Simulation summary

| Crystal | Symmetry | System | Functional | Remark | Result |
|---|---|---|---|---|---|
| TaN | P63mc | at 8 GPa | PBEsol | doubtful | mean Fermi velocity 2.949 10⁵ m/s |
| GaCd2Tb | Fm-3m | - | PBE | - | mean Fermi velocity 2.055 10⁵ m/s; spin polarisation near the Fermi level -65.69 %; largest spin moment on one atom 6.469 μB |
| AlCuPt2 | P4/mmm | uniaxially strained by +3.6% along [001], zero transverse strain | r2SCAN+rVV10 | doubtful | mean Fermi velocity 5.749 10⁵ m/s |
| NiAg3 | Pm-3m | - | LDA | - | mean Fermi velocity 5.281 10⁵ m/s |
| ZnPtLi2 | P4/mmm | - | r2SCAN | doubtful | mean Fermi velocity 5.116 10⁵ m/s |
| Li2CdPb | Fm-3m | on the lattice of Li2CdSb | LDA | doubtful | mean Fermi velocity 10.64 10⁵ m/s |
| InGaP2 | R-3m | - | RPBE | doubtful | mean Fermi velocity 6.692 10⁵ m/s |
| rocksalt silver fluoride | Fm-3m | - | PBEsol | - | mean Fermi velocity 2.171 10⁵ m/s |
| PtTe2 | P-3m1 | +2% biaxial strain in the (10-10) plane, other dimensions held | PBE+D3(BJ) | doubtful | mean Fermi velocity 5.255 10⁵ m/s |
| Li3Ge | Fm-3m | on the lattice of In3Ge | r2SCAN | - | mean Fermi velocity 5.708 10⁵ m/s |
| L12 Ni3Ge | Pm-3m | under an applied pressure of 2 GPa | PBE | - | mean Fermi velocity 1.637 10⁵ m/s |
| SnInAg | Cm | +2% (010) biaxial strain | revPBE | doubtful | mean Fermi velocity 9.816 10⁵ m/s |
| ordered Hf0.5Ti0.5N | P-6m2 | - | LDA | doubtful | mean Fermi velocity 4.053 10⁵ m/s |
| PbSiPAs | R3m | under an applied pressure of 4 GPa | rev-vdW-DF2 | - | mean Fermi velocity 10.42 10⁵ m/s |
| Cu3Au-type Cu3Pt | - | - | PBE | doubtful | mean Fermi velocity 5.309 10⁵ m/s |
| simple cubic silicon | - | - | PBEsol | doubtful | mean Fermi velocity 13.38 10⁵ m/s |
| TlEuSSe | R3m | fixed YbTlSSe cell | revPBE | - | mean Fermi velocity 1.856 10⁵ m/s; largest spin moment on one atom 6.447 μB |
| TaTiGe2 | Cmmm | under an applied pressure of 5 GPa | PBE | doubtful | mean Fermi velocity 4.358 10⁵ m/s |
| AlCuTa2 | Pmmm | - | PBE | doubtful | mean Fermi velocity 3.763 10⁵ m/s |
| L10 CuAu | - | +0.5% (001) biaxial strain | r2SCAN | doubtful | mean Fermi velocity 9.878 10⁵ m/s; energy relative to the unstrained cell 0.553 meV/atom |
| ZrN | P63/mmc | -1.5% biaxial strain in the (11-20) plane | PBEsol | doubtful | mean Fermi velocity 4.815 10⁵ m/s |
| ZnPdMg2 | P4/mmm | uniaxial strain ε = +0.5% along [001] | revTPSS | doubtful | mean Fermi velocity 9.510 10⁵ m/s |
| ordered EuSe0.5Te0.5 | R-3m | - | PBE | - | mean Fermi velocity 1.414 10⁵ m/s; largest spin moment on one atom 6.606 μB |
| L11 CuNi | - | uniaxially strained by +3% along [0001], zero transverse strain | PBEsol | - | mean Fermi velocity 3.510 10⁵ m/s; largest spin moment on one atom 0.154 μB; energy relative to the unstrained cell 9.593 meV/atom; uniaxial stress, positive in tension 9.508 GPa |
| GaAuNI | R3m | - | r2SCAN | doubtful | mean Fermi velocity 6.948 10⁵ m/s |
| fcc Ca | Fm-3m | - | LDA | - | mean Fermi velocity 3.234 10⁵ m/s; energy relative to the I4/mmm structure -11.40 meV/atom |
| CoCuMo2 | P3m1 | - | PBEsol | - | mean Fermi velocity 3.561 10⁵ m/s; spin polarisation near the Fermi level -9.18 %; largest spin moment on one atom 0.691 μB |
| SnSbF | P-6m2 | - | LDA | doubtful | mean Fermi velocity 6.992 10⁵ m/s |
| ordered Ta0.5Nb0.5C | P4/mmm | - | r2SCAN | - | mean Fermi velocity 8.909 10⁵ m/s |
| ZnMnTe2 | P-4m2 | - | PBEsol | not the ground state | mean Fermi velocity 2.603 10⁵ m/s; largest spin moment on one atom 4.058 μB |
| TiRh2Mn | Fm-3m | - | vdW-DF-C09 | doubtful | mean Fermi velocity 3.619 10⁵ m/s |
| L12 Pb3La | - | - | LDA | doubtful | mean Fermi velocity 4.891 10⁵ m/s |